First-principles data

- PdSnSe$_{2}$, film, in (11-20) orientation,, approximately 8 Å thick, indexed in the unit cell of the ordered structure: DFT (PBEsol) lattice parameter along the a axis 6.611 angstrom, lattice constant b 6.809 angstrom, average nearest-neighbor distance 2.582 angstrom, thickness d from the bottommost to the topmost atom 5.874 angstrom